Calculated properties

V7Co (space group I4/mmm), (100) surface, 4.1 Å film / HSE12s / calculated band gap 0.00 eV
Ca2ZrSnP2N2 (space group P2/m) / MACE-MPA-0 (machine-learned potential) / elastic Debye temperature 452.4 K
monoclinic CdMg2O4Zn (space group Cm), (010) facet, 8.3 Å film / LDA / electron affinity 4.14 eV
SnGe5 (space group Cmc21), (110) surface, 12.3 Å film, hydrogen-capped / PBEsol / ionization energy 4.36 eV
orthorhombic pentatantalum trisilicide (space group Fmmm), Al at the Si position (AlSi) (10-fold site), 1 in 12 / PBEsol / density of states within about 0.4 eV of the Fermi level 0.337 states/eV per atom
Mn23C6 (space group Fm-3m), Li substituting for Mn (3-fold site), 1 in 23 / PBEsol (remark: doubtful) / density of states within about 0.4 eV of the Fermi level 1.040 states/eV per atom / spin polarisation near the Fermi level 7.60 % / net spin moment of the cell 8.589 μB / largest spin moment on one atom 1.884 μB
MgAg5Zn2 (space group I4/mcm), neutral Zn vacancy, 32-atom cell / r²SCAN / density of states within about 0.4 eV of the Fermi level 0.268 states/eV per atom
tetragonal BiCaMg (space group I4/mmm), (100) facet, 4.5 Å film / LDA / ionization energy 3.14 eV
monoclinic BiGe2Te3Y6 (space group C2/m), neutral Bi on the Te site (BiTe) (site 1 of 2), 36-atom cell / r²SCAN+SOC / density of states within about 0.4 eV of the Fermi level 0.196 states/eV per atom
wurtzite-stannite CdCu2S4Si, As at the Cu position (AsCu), 1 in 8 / r²SCAN / substitution energy 2.84 eV
hexagonal N3NbTiW (space group P-6) / r²SCAN / lattice constant a 5.000 Å / lattice constant c 2.815 Å
trigonal F3FrK2 (space group P-3m1), Cl at the F position (ClF) (next to 6 K), 8.33% Cl / HSE06 / calculated widest gap near the Fermi level 6.524 eV / calculated gap between filled and empty levels 6.524 eV
tetragonal AlCu6Li (space group P4/mmm) / RPA@r²SCAN / energy of mixing from LiCu3 and AlCu3 in the Pm-3m structure -7.633 meV/atom
Ra2Sn (space group Fm-3m), (111) surface, 9.8 Å film / HSE06 / calculated smallest direct gap 0.795 eV
Ag2CdO4 (space group C2/c), Hg substituting for Cd, 1 in 4 / r²SCAN / calculated widest gap near the Fermi level 0.956 eV / calculated gap between filled and empty levels 0.956 eV
TiCoGe (space group P31m) / LDA / density of states within about 0.4 eV of the Fermi level 0.800 states/eV per atom / spin polarisation near the Fermi level 1.78 % / largest spin moment on one atom 0.118 μB
monoclinic ordered Ta0.5Nb1.5O5 (space group Pm) / rSCAN (remark: doubtful: it includes the strain energy of another functional's geometry) / energy of mixing from Ta2O5 and Nb2O5 in the Pbam structure 0.300 meV/atom
orthorhombic nickel diphosphide (space group Pnnm), Pt at the Ni position (PtNi), 1 in 8 / AM05 (remark: doubtful: it includes the strain energy of another functional's geometry) / substitution energy -0.52 eV
triclinic S3Se2Sn3Te (space group P1), Sb at the Te position (SbTe), 1 in 4 / HSE06+D3(BJ) / calculated widest gap near the Fermi level 0.490 eV / calculated gap between filled and empty levels 0.000 eV
tetragonal Al6NbV (space group P4/mmm), neutral Al vacancy (Vac_{Al}) (next to 8 Al and 4 V), 32-atom cell / r²SCAN / density of states within about 0.4 eV of the Fermi level 0.381 states/eV per atom
monoclinic Co8Ni4PdPt (space group Pm) / r²SCAN / formation energy 0.04 eV/atom
orthorhombic BaS3Sr2 (space group Immm), Lu at the Sr position (LuSr), 1 in 10 / r²SCAN / lattice constant a 4.307 Å / lattice constant b 6.146 Å / lattice constant c 13.01 Å / mean distance from the doped site to its 6 nearest neighbours 2.803 Å / change in volume per atom -2.634 %
gamma-TiAl (space group P4/mmm), Pb substituting for Ti, 1 in 16 / r²SCAN+rVV10 / density of states within about 0.4 eV of the Fermi level 0.739 states/eV per atom
tetragonal As2BaPt2 (space group I4/mmm) / HSE06 / density of states within about 0.4 eV of the Fermi level 0.382 states/eV per atom